Calculated properties

We ran r2SCAN meta-GGA on interstitial W in amorphous HfAl$_{2}$O$_{5}$ (q = +2, average of the lowest-energy sites of the cells) (remark: a learned potential made the glass) and found that its Bader partial charge of tungsten is 1.50 e and its total magnetization is 1 μ_B.
When a single additional W atom in V$_{2}$N (divanadium nitride) (space group No. 162) (V-site kick-out, with the displaced V kept in the cell) is calculated with r2SCAN meta-GGA, the partial charge on tungsten from Bader analysis is -0.10 e, the atomic magnetic moment of tungsten is 0 μ_B, the defect relaxation volume is 17.3 Å3, the d$_{min}$(W-N) is 2.04 Å and the d$_{min}$(W-V) is 2.60 Å.
We ran r2SCAN meta-GGA on an additional W atom in phosphosilicate glass (PSG) containing one P atom for every eight Si atoms (q = +3, average of the lowest-energy sites of the cells) (remark: the glass is a bond-switching model) and found that its Bader partial charge of tungsten is 2.23 e and its total magnetization is 2.3 μ_B.
When interstitial W in amorphous Si$_{4}$O$_{5}$N$_{2}$ (q = +1, mean over supercells) is calculated with r2SCAN meta-GGA (remark: a learned potential made the glass; an electronic state is unsure), the Bader charge of W at the migration saddle point is 1.04 e, the total magnetic moment at the transition state of migration is 2 μ_B, the distance between W and the closest neighboring atom in the activated state of migration is 1.96 Å and the elastic strain energy of the glass network at the migration transition state is 4.78 eV.
We ran r2SCAN on r2SCAN+rVV10 geometries on a surface W atom (bonded to 10 W, and to Cl of the adsorbate; level with the adsorbate-free surface's top heavy atom; one of 2 alike) beside reacted SiH3Cl (split into SiH3 (on W) and Cl (on W)) on clean W(110) (adsorbed at an areal density of 0.88/nm²) (remark: other products may be lower) and found that its atoms-in-molecules (AIM) charge on W in the ground state is 0.15 e, its Bader charge of W with the core hole (hole charge included) is -0.42 e and its spread of the W 4f7/2 initial-state shifts across like atoms (highest minus lowest) is 0.05 eV.
When vacancy-assisted tungsten migration in Ni$_{2}$Al$_{3}$ (space group No. 164) (on the Al sublattice, in a pair with one Al vacancy) is calculated with r2SCAN meta-GGA, the QTAIM (Bader) net atomic charge of W at the saddle point is 0.16 e, the local magnetic moment on W in the transition state is 0 μ_B, the transition-state relaxation volume is -3.6 Å3, the shortest W-Ni interatomic distance at the saddle point is 2.32 Å and the shortest W-Al interatomic distance at the saddle point is 2.66 Å.